Simulation summary

c-boron nitride, Mn on the B site, charge -1, spin 5/2, about Td symmetry, nucleus: B with 4 N at 1.56 to 1.57 Å, 4.42 Å from the atom with the most spin, mean of 12 alike; PBEsol on HSE06 geometries; isotropic ¹¹B hyperfine coupling constant: 0.05 MHz; b(¹¹B) (A∥ = a + 2b): 0.26 MHz; ¹¹B quadrupolar coupling constant C<sub>Q</sub>: -0.13 MHz; atomic spin population (Voronoi partitioning): 0.002 electrons